First-principles data

Task: estimate the r²SCAN result for W2CoB2 [Immm] (remark: not checked against measurements).
Answer: (ħω_p,a)² 19.2 eV², b-axis Drude plasma energy squared 26.7 eV² and c-axis Drude plasma energy squared 14.3 eV²

Q: What does r²SCAN give for CrB-type NbB (remark: not checked against measurements)?
A: The (ħω_p,a)² is 17.7 eV², the b-axis Drude plasma energy squared is 26.7 eV² and the c-axis Drude plasma energy squared is 27.7 eV².

Q: What does GGA-PBEsol give for tetragonal Co<sub>2</sub>ZrSi<sub>2</sub> [I4/mmm] (remark: not checked against measurements)?
A: The (ħω_p,a)² is 13.7 eV² and the c-axis Drude plasma energy squared is 31.2 eV².

Q: What does RPBE give for delta′-LiAl<sub>3</sub> (remark: not checked against measurements)?
A: The squared intraband plasma frequency in energy units, ħ²ω_p² is 74.0 eV².

Q: What does GGA-PBEsol give for tetragonal Al<sub>3</sub>Os<sub>2</sub> [I4/mmm] (remark: not checked against measurements)?
A: The (ħω_p,a)² is 25.9 eV² and the c-axis Drude plasma energy squared is 6.41 eV².

Task: estimate the RPBE result for FeB-type TiSi (remark: not checked against measurements).
Answer: (ħω_p,a)² 5.35 eV², b-axis Drude plasma energy squared 5.59 eV² and c-axis Drude plasma energy squared 5.50 eV²

Q: What does GGA-PBEsol give for L10 PdZn [P4/mmm] (remark: not checked against measurements)?
A: The (ħω_p,a)² is 39.1 eV² and the c-axis Drude plasma energy squared is 81.8 eV².

Task: estimate the GGA-PBEsol result for tetragonal Os<sub>2</sub>LaSi<sub>2</sub> [I4/mmm] (remark: not checked against measurements).
Answer: (ħω_p,a)² 13.0 eV² and c-axis Drude plasma energy squared 31.4 eV²

Task: estimate the RPBE result for HfNi2Si2 [I4/mmm] (remark: not checked against measurements).
Answer: (ħω_p,a)² 20.5 eV² and c-axis Drude plasma energy squared 40.3 eV²

Q: What does RPBE give for CsCl-type RuSi [Pm-3m] (remark: not checked against measurements)?
A: The squared intraband plasma frequency in energy units, ħ²ω_p² is 32.0 eV².

Task: estimate the r²SCAN + SOC result for tetragonal Pt<sub>2</sub>Si (remark: not checked against measurements).
Answer: (ħω_p,a)² 34.2 eV² and c-axis Drude plasma energy squared 72.4 eV²

Q: What does r²SCAN + SOC give for B2 RuSc (remark: not checked against measurements)?
A: The squared intraband plasma frequency in energy units, ħ²ω_p² is 55.8 eV².